DFT results

| compound | symmetry | experiment | theory | result |
|---|---|---|---|---|
| BaSnS3 | Pnma, no. 62 | BaSnS3 (monoclinic): density = 4.14 g/cm³ (experimental) | r²SCAN+rVV10 | density 4.79 g/cm³; energy above competing phases -18 meV/atom; cohesive energy 4.36 eV/atom |
| Ba3GaO5 | I4/mcm, no. 140 | - | r²SCAN | density 6.02 g/cm³; energy above competing phases 57 meV/atom; cohesive energy 5.09 eV/atom; states at Fermi level 0.58 per eV per atom |
| TcFeAl | I4mm, no. 107 | - | r²SCAN | density 7.64 g/cm³; energy above competing phases 104 meV/atom; cohesive energy 5.08 eV/atom; states at Fermi level 0.31 per eV per atom |
| BaIrGa6 | P4/mmm, no. 123 | - | r²SCAN | density 7.77 g/cm³; energy above competing phases 26 meV/atom; cohesive energy 3.75 eV/atom; states at Fermi level 0.35 per eV per atom |
| SrCd4Sn2 | P4_2/mnm, no. 136 | - | r²SCAN | density 6.91 g/cm³; energy above competing phases 53 meV/atom; cohesive energy 2.03 eV/atom; states at Fermi level 0.37 per eV per atom |
| TiNbC2 | R-3m, no. 166 | - | r²SCAN | density 6.39 g/cm³; energy above competing phases 7 meV/atom; cohesive energy 7.42 eV/atom; states at Fermi level 0.30 per eV per atom |
| KGdThTe6 | Imm2, no. 44 | - | r²SCAN | density 6.06 g/cm³; energy above competing phases 19 meV/atom; cohesive energy 3.95 eV/atom |
| Sr2YNbO6 | P21/c | - | r²SCAN | density 5.34 g/cm³; energy above competing phases -34 meV/atom; cohesive energy 6.51 eV/atom |